DFT results

Q: What does HSE give for interstitial F in diamond-cubic Ge [Fd-3m] (at the measured lattice, charge +1, C2 symmetry)?
A: The mean distance from F to 2 Ge neighbours (for the defect's F, 64-site cell, one k-point) is 1.895 Å.